| crystal | case | theory | lowest optical phonon frequency at Γ (imaginary shown as negative) [cm⁻¹] | ⟨ε$_{∞}$⟩ | static refractive index n(0) averaged over directions |
|---|---|---|---|---|---|
| rhombohedral potassium hexafluoroarsenate | -1.5% uniaxial strain along [11-20] | DFT-PBE | 27.38 | 1.952 | 1.397 |